GGA-PBEsol run on BaAlP2O8 (space group P-3m1), neutral vacant O site (4-fold site), 36-atom simulation cell, with respect to the elemental phases finished: formation energy = 0.6 eV